formula & system & theory & remark & result \\
\hline
Sb_4 cluster on monolayer MoTe2 & lowest-energy 2D structure, lying flat & r2SCAN+rVV10 & - & d_min(Sb-Sb) in the cluster 2.77 angstrom; shortest interatomic distance to Te in the surface 3.64 angstrom; net atomic charge summed over the cluster, Bader method 0.05 e; net Hirshfeld spin moment of the cluster 0.1 μ_B; cluster adhesion energy referenced to the unrelaxed gas-phase cluster in its supported shape (positive means bound) 0.76 eV \\
a 4-atom Sb cluster on Rh(111) & lowest flat-lying form & PBEsol & - & d_min(Sb-Sb) in the cluster 3.15 angstrom; shortest interatomic distance to Rh in the surface 2.53 angstrom; net atomic charge summed over the cluster, Bader method 1.62 e; net Hirshfeld spin moment of the cluster 0.0 μ_B; cluster adhesion energy referenced to the unrelaxed gas-phase cluster in its supported shape (positive means bound) 15.32 eV \\
Sb_4/ZrN(100) (clean surface) & energetically preferred 3D or upright adsorption geometry & r2SCAN+rVV10 & the program warned about an electronic state & d_min(Sb-Sb) in the cluster 2.86 angstrom; shortest interatomic distance to N in the surface 2.77 angstrom; net atomic charge summed over the cluster, Bader method -1.92 e; net Hirshfeld spin moment of the cluster 0.0 μ_B; cluster adhesion energy referenced to the unrelaxed gas-phase cluster in its supported shape (positive means bound) 6.73 eV \\
Sb_4/(2×2)-O/Ru(0001) (θ_O = 0.25 ML, O at hcp sites) & lowest-energy 2D structure, lying flat & r2SCAN+rVV10 & the slab's magnetism may be an artefact & d_min(Sb-Sb) in the cluster 3.09 angstrom; shortest interatomic distance to Ru in the surface 2.54 angstrom; net atomic charge summed over the cluster, Bader method 0.92 e; net Hirshfeld spin moment of the cluster 0.0 μ_B; cluster adhesion energy referenced to the unrelaxed gas-phase cluster in its supported shape (positive means bound) 11.79 eV \\